Simulation summary

B4C2LuNi4Sc (P4/mmm); r2SCAN; formation enthalpy: -0.5 eV per atom
AlAsO4 (P-1); HSE06; calculated E_g (direct): 4.48 eV
Na2O4PRb (Pna21); HSE06; calculated E_g (direct): 6.16 eV; calculated band gap in the presence of spin-orbit coupling: 6.16 eV
Ca4N8NbTa3 (R-3m); r2SCAN; total magnetic moment per atom: 0.0 μ_B/atom
O8Si2Sr2Th (R-3m); r²SCAN+rVV10; ρ: 6.02 g/cc; E_hull (compound itself excluded from the hull): 32 meV atom⁻¹; cohesive energy: 6.75 eV per atom
BIr(20-21) surface (P-6m2); r2SCAN; surface energy per unit area: 2.1 J m⁻²
Pt2SiSr (R-3m); r2SCAN; ρ_ph(300 K) along the best-conducting direction (r2SCAN): 10.78 micro-ohm cm; resistivity anisotropy ρ_max/ρ_min (r2SCAN): 15.97; electrical resistivity due to phonon scattering at 77 K, calculated with Ziman's formula and the r2SCAN functional: 2.83 micro-ohm cm; r2SCAN relative temperature coefficient of the electron-phonon resistivity, d(ln ρ)/dT, at 300 K: 0.358 % per K; Drude relaxation time at 300 K (r2SCAN): 8.3 fs; r2SCAN plasma frequency: 6.15 eV
MgN4Zn5 (C2); ensemble Monte Carlo (on r²SCAN's valleys corrected by HSE06); maximum electron drift velocity: 3.27 10⁷ cm/s; field required for 90% of maximum electron velocity: 57 kV/cm; electron mobility parallel to the electric field (Monte Carlo): 1400 cm² V⁻¹ s⁻¹; transient electron drift velocity averaged over the initial 50 nm at 300 kV/cm: 5.12 10⁷ cm/s
O4SnZr (R-3m); HSE06; calculated E_g: 3.6 eV
CuMg5O6 (C2); Slack's formula on r²SCAN+U's elastic constants; lattice thermal conductivity at 300 K from the Slack model: 16.1 W m⁻¹ K⁻¹
tetragonal Mo5Si3 (I4/mcm); r2SCAN; superconducting gap variation across the Fermi surface (r2SCAN, SOC-corrected where applicable): 40 %; defect-free London length λ_L calculated with r2SCAN, including the spin-orbit correction if any: 70 nm; clean-limit coherence length (r2SCAN, with any SOC correction): 259 nm; λ × mean-squared phonon energy from r2SCAN (SOC correction included, if any): 299 meV²; ω_log (r2SCAN, with any SOC correction): 22.0 meV
Ca2FO6Ta2 (Fd-3m); r²SCAN+rVV10; maximum on-site magnetic moment: 0.16 μ_B; saturation magnetisation μ_0M_s: 0.08 T; magnitude of the spin polarisation of the Fermi-level density of states: 68 %; energetic preference for ferromagnetism over the lowest-lying alternative ordering: 13 meV per magnetic atom